Simulation summary

With DFT-PBEsol, we obtain for SnPbSb₂O₄Cl₂ [Amm2] a ΔHf of -1.36 eV per atom.
With LAK, we obtain for Zr₄RhFe [I422] (remark: doubtful: it includes the strain energy of another functional's geometry) a ΔHf of -0.13 eV per atom.
Calculations on NbMoRu2Co2 [P-6m2] (1 + 1 superlattice) with RPA@r²SCAN yield a ΔHf of -0.09 eV per atom.
With RPA@r²SCAN, we obtain for Ag₄SbBi [F4̄3m] a ΔHf of 0.11 eV per atom.
With DFT (LDA), we obtain for Zr₃Ti₃Sn₂ [P3̄m1] ((2,2) superlattice) (remark: doubtful: it includes the strain energy of another functional's geometry) a ΔHf of -0.33 eV per atom.
Calculations on YCd3 [Fm-3m] with DFT-r2SCAN (remark: doubtful: it includes the strain energy of another functional's geometry) yield a ΔHf of -0.31 eV per atom.
Calculations on Hf₂ZrN [Cmmm] with DFT-PBEsol yield a ΔHf of -1.06 eV per atom.
Calculations on La₂AuZnSiGe [P3m1] ((2,2) superlattice) with SOGGA yield a ΔHf of -0.77 eV per atom.
Calculations on SrCdBiH [P4/nmm] with DFT-r2SCAN yield a ΔHf of -0.57 eV per atom.
Calculations on BSiGeAs [P4̄] ((2,2) superlattice) with DFT-PBEsol yield a ΔHf of 0.01 eV per atom.
With DFT-HSE06, we obtain for Sr₂Ag₂Bi₂Se₃S₃ [Pm] ((1,1) superlattice) a ΔHf of -0.92 eV per atom.
Calculations on Ta₂NiRh [P2/m] ((2,2) superlattice) with MACE-MPA-0 (machine-learned potential) yield a ΔHf of -0.30 eV per atom.
Calculations on BaCuBi [P6₃/mmc] with rev-vdW-DF2 (remark: doubtful: it includes the strain energy of another functional's geometry) yield a ΔHf of -0.59 eV per atom.
With TPSS, we obtain for Nb₂ZrTiSi₄ [Pm] (remark: doubtful: it includes the strain energy of another functional's geometry) a ΔHf of -0.76 eV per atom.
With DFT-PBEsol, we obtain for MgNb₂C [R3̄m] a ΔHf of -0.31 eV per atom.
Calculations on SiGeS₄ [I4̄] ((1,1) superlattice) with PET-OMat-S (machine-learned potential) yield a ΔHf of -0.49 eV per atom.
With DFT-r2SCAN, we obtain for La₂AgAuO₄ [P1̄] ((1,1) superlattice) a ΔHf of -2.42 eV per atom.
Calculations on YTaS₄ [P2/m] with r²SCAN+rVV10 (remark: doubtful: it includes the strain energy of another functional's geometry) yield a ΔHf of -1.62 eV per atom.
When Na2SiO3 (Cmc21) is measured, the formation enthalpy is -360 kcal/mol (298 K). With MACE-MPA-0 (machine-learned potential), we obtain for Na₂SiO₃ [Cmc2₁] a ΔHf of -2.49 eV per atom.
With DFT-HSE06, we obtain for Pd₄Ag₂AlGa [Pmmm] ((1,1) superlattice) a ΔHf of -0.67 eV per atom.
With DFT-r2SCAN, we obtain for Pd₂AlCu [Pmma] ((2,2) superlattice) a ΔHf of -0.61 eV per atom.
With optB86b-vdW, we obtain for Sr₃Ca₃Sn₂O [P3m1] ((1,1) superlattice) (remark: doubtful: it includes the strain energy of another functional's geometry) a ΔHf of -1.11 eV per atom.
With DFT-PBEsol, we obtain for KNaCu₂TeSe [P3̄m1] ((2,2) superlattice) a ΔHf of -0.55 eV per atom.
With DFT-r2SCAN, we obtain for MgLaCu₂ [P6₃/mmc] (remark: doubtful: it includes the strain energy of another functional's geometry) a ΔHf of -0.15 eV per atom.
Calculations on cubic perovskite SrGeO₃ with SevenNet-l3i5 (machine-learned potential) yield a ΔHf of -2.19 eV per atom.
With r²SCAN+rVV10, we obtain for Cr2B [I4/mcm] a ΔHf of -0.24 eV per atom.
With DFT-HSE06, we obtain for MgAu₃ [Pmmn] (remark: doubtful: it includes the strain energy of another functional's geometry) a ΔHf of -0.40 eV per atom.
Calculations on MoPt₂Pd₂ [C2/m] with DFT-PBEsol yield a ΔHf of -0.23 eV per atom.
With DFT-PBEsol, we obtain for WFe₃ [Cmcm] a ΔHf of 0.05 eV per atom.
With MACE-MPA-0 (machine-learned potential), we obtain for MgIrRuCoC [Pmm2] ((4,4) superlattice) a ΔHf of -0.06 eV per atom.
With DFT-PBEsol, we obtain for Cs2TeSeS4 [P1] a ΔHf of -0.57 eV per atom.
With AM05, we obtain for Mo₂SiP [Pmc2₁] ((1,1) superlattice) (remark: doubtful: it includes the strain energy of another functional's geometry) a ΔHf of -0.51 eV per atom.